DFT results

PrTlMo2O8 [P4/nnc, no. 126]
functional: LDA+U+SOC
remark: doubtful: the cells may be in different spin or electronic states, so their differences needn't come from the stated change
maximum on-site orbital magnetic moment (absolute value): 1.340 Bohr magnetons

CaF2 [Fm-3m, no. 225], W(Ca), 1-in-8 replacement
functional: PBEsol
substitution energy: 11.35 eV

Hf2NiSi2 [C2/m], (010) surface, 3.8 Å film
functional: r2SCAN+rVV10
near-Fermi-level density of states (DOS, window half-width ≈ 0.2 eV): 0.651 states/eV per atom

double perovskite MgLa2PtO6(010) slab, 5.6-Å-thick slab
functional: EV93
conduction band minimum below the vacuum level: 4.00 eV